formula; space group; case; experiment; theory; remark; result
zinc-blende aluminium phosphide; -; -; band gap = 2.4 eV (cubic, 298 K); HSE06 hybrid DFT; -; theoretical band gap 2.30 eV
Zr3CoNi2Al3; P-62m; (10-10) surface, 11.7 Å film; -; HSE06 hybrid DFT; -; work function 3.70 eV
Ti2Sn; P63/mmc; Mg substituting for Ti (11-fold site), 1 in 24; -; HISS; -; density of states within about 0.4 eV of the Fermi level 0.410 states/eV per atom
orthorhombic SrCuO2; -; substitutional Re impurity at the Cu site, substitution level 1/8; -; GGA-PBEsol; -; substitution energy 0.79 eV
Ge13Si3; R3m; Pb substituting for Ge (site 9 of 13), 1 in 39; -; r2SCAN meta-GGA; -; "lattice constant a 3.995 Å; lattice constant c 78.32 Å; mean distance from the doped site to its 4 nearest neighbours 2.637 Å; change in volume per atom 1.401 %"
CaLa2Zn (001); Immm; 12.3 Å slab; -; HSE06 hybrid DFT; doubtful: it includes the strain energy of another functional's geometry; surface energy 0.98 J/m²
La4N2O; -; (11-20) film, film thickness ~9 Å, plane indexed on the ordered lattice, Gd replacing the outermost La atoms; -; GGA-PBEsol; -; work function 2.65 eV
hexagonal YGaO3; P6_3cm; -; -; HSE06 hybrid DFT; -; "theoretical widest gap near the Fermi level 4.781 eV; theoretical gap between filled and empty levels 4.781 eV"
WRh3 (100); Pmmn; 6.5 Å slab; -; GGA-PBEsol; -; surface energy 2.84 J/m²
Ba2CuP2O8; C2/m; (001) surface, 6.6 Å film; -; HSE06 hybrid DFT; not the ground state; theoretical band gap 3.65 eV
CaAu4Ag2; I4/mmm; neutral Ag interstitial, 28-atom cell, from the pure elements; -; PET-MAD-S 1.6 (machine-learned potential); -; defect formation energy 2.13 eV
Rh3IrGe4; Pm; neutral Ge-on-Ir antisite, 32-atom cell, from the pure elements; -; GGA-PBEsol; -; defect formation energy 1.13 eV
Rb2NaIrCl6; P-3m1; -; -; PET-OMAD-S+D3(BJ) (machine-learned potential); -; "elastic constant C44 2.04 GPa; Poisson's ratio (Hill average) 0.297; longitudinal speed of sound in a polycrystal 2.361 km/s; transverse speed of sound in a polycrystal 1.269 km/s; elastic Debye temperature 143.5 K"
In2GaTe2Se; Imm2; -; -; PET-OMAD-S (machine-learned potential); -; "shear modulus (Hill average) 18.59 GPa; Young's modulus (Hill average) 49.51 GPa; Poisson's ratio (Hill average) 0.332; longitudinal speed of sound in a polycrystal 3.310 km/s; transverse speed of sound in a polycrystal 1.661 km/s; elastic Debye temperature 187.2 K"
Ca5Au4Ge (110); P4/mmm; 10.0 Å slab; -; r²SCAN+SOC; -; density of states within about 0.2 eV of the Fermi level 0.573 states/eV per atom
Ti5MoZn4 (110); P4/mmm; 4.5 Å slab; -; GGA-PBEsol; -; surface energy 2.03 J/m²
PtAl4Si (10-10); R-3m; 6.1 Å slab; -; N12; doubtful: it includes the strain energy of another functional's geometry; surface energy 1.42 J/m²
InAl2B2As5 (010); Cm; 7.5 Å slab; -; BEEF-vdW; doubtful: it includes the strain energy of another functional's geometry; surface energy 0.58 J/m²
Ta2Se; P4/nmm; Zn substituting for Ta (14-fold site), 1 in 16; -; HSE12s+SOC; -; density of states within about 0.4 eV of the Fermi level 0.406 states/eV per atom
Y4As3Te; Pmmm; P substituting for Te, 1 in 4; -; r2SCAN meta-GGA; doubtful; substitution energy -0.77 eV
Ti3Co2Ru2Al; C2/m; -; -; r2SCAN meta-GGA; -; "density 7.528 g/cm³; mean distance to the nearest neighbour 2.575 Å; mean distance from Ru to its 8 nearest neighbours 2.600 Å; mean distance from Co to its 8 nearest neighbours 2.600 Å"
WNiSi (001); Pnma; 6.9 Å slab; -; HISS; -; theoretical band gap 0.00 eV
MgSc3Fe2; P4/mmm; (110) surface, 8.8 Å film; -; GGA-PBEsol; -; "density of states within about 0.2 eV of the Fermi level 1.289 states/eV per atom; spin polarisation near the Fermi level -38.11 %; largest spin moment on one atom 1.784 μB"
IrPd3Ni4Si8; Cm; neutral H in an interstitial position, calculated in a cell of 32 atoms; -; r2SCAN meta-GGA; -; density of states within about 0.4 eV of the Fermi level 0.281 states/eV per atom
Cu4ZrSnS6; Cm; -; -; OFR2; doubtful: it includes the strain energy of another functional's geometry; energy of formation -0.64 eV per atom
In2GaP2As (100); I-4m2; 6.1 Å slab; -; DFT-LDA; doubtful: it includes the strain energy of another functional's geometry; surface energy 0.85 J/m²
CaRh2GaSi; P4/nmm; substitutional Zn impurity at the Ga site, substitution level 1/6; -; HSE06 hybrid DFT; -; density of states within about 0.4 eV of the Fermi level 0.272 states/eV per atom
VMoMn4; F-43m; neutral Mo vacancy, calculated in a cell of 24 atoms; -; r2SCAN meta-GGA; -; density of states within about 0.4 eV of the Fermi level 1.264 states/eV per atom
AgRhSnS4; Imma; neutral antisite S on the Rh sublattice, 28-atom simulation cell, with respect to the elemental phases; -; GGA-PBEsol; -; defect formation energy 3.50 eV
RuCoNiAl; I-4m2; neutral Co vacancy, calculated in a cell of 32 atoms; -; PBEsol+DMFT; -; "largest lasting moment of a d shell in the paramagnet 0.992 μB; largest instantaneous moment of a d shell 1.657 μB"
Sc4FeCo3; I4/mmm; Rh substituting for Co (site 1 of 2), 1 in 12; -; HSE12s; -; density of states within about 0.4 eV of the Fermi level 0.303 states/eV per atom
Ni2CoCu5Al8; Amm2; -; -; MACE-MPA-0 (machine-learned potential); -; "transverse speed of sound in a polycrystal 2.697 km/s; elastic Debye temperature 388.6 K"